DFT results

HSE06 gives the (100) surface of Cd2OSe in Cmc21 (5.6 Å film) an EA of 4.14 eV.
vdW-DF predicts that a two-dimensional (2D) nanosheet of AsP in C2/m, no. 12 (1 ML) has an EA of 3.77 eV.
rVV10 predicts that a two-dimensional (2D) nanosheet of Ge3As2P in C2/m, no. 12 (1 ML) has an EA of 4.09 eV.
PBEsol predicts that a (010)-oriented surface of Cd2ZnWO6 in P21/c, no. 14 (film thickness 11.0 Å) has an EA of 4.64 eV.
LDA gives a two-dimensional (2D) nanosheet of La2GeI2 an EA of 4.86 eV.
r²SCAN gives a (100)-oriented surface of NaMg2AlS4 in I-42m, no. 121 (film thickness 6.0 Å) an EA of 3.42 eV.
BLYP predicts that a (001)-oriented surface of ordered Ga0.4Al0.6N in I4/mmm, no. 139 (film thickness 10.3 Å) has an EA of 2.11 eV.
LDA gives a neutral vacant Se site (Va_{Se}) (next to 1 Pt and 2 Sn) in a sheet of Sn2PtS4Se2 (27-atom supercell) (remark: doubtful) an EA of 5.13 eV.
HLE17 predicts that a (010)-oriented surface of LiP (lithium monophosphide) in P21/c, no. 14 (film thickness 4.9 Å) has an EA of 4.81 eV.
GAM predicts that a two-dimensional (2D) nanosheet of GaTeSiAs in P3m1, no. 156 (2 ML) (remark: doubtful) has an EA of 4.35 eV.
HSE06 predicts that a (100)-oriented surface of KInTe2 in I4/mcm, no. 140 (film thickness 8.6 Å) has an EA of 3.56 eV.
HSEsol predicts that a (010)-oriented surface of GaAl2PSb2 in Cm, no. 8 (film thickness 10.5 Å) has an EA of 4.20 eV.
HSE06+D3 predicts that a two-dimensional (2D) nanosheet of ordered In0.875Ga0.125Se in R3m, no. 160 (1 ML) (remark: doubtful) has an EA of 4.11 eV.
HISS gives the (100) surface of NaSr3Sb2H in Immm (9.4 Å film) an EA of 2.15 eV.
r²SCAN gives a (11-20)-oriented surface of K4CdBi2 in R-3m, no. 166 (film thickness 9.1 Å) an EA of 2.67 eV.
PBEsol predicts that a (100)-oriented surface of RbNa2TaSe4 in I-42m, no. 121 (film thickness 7.5 Å) has an EA of 3.63 eV.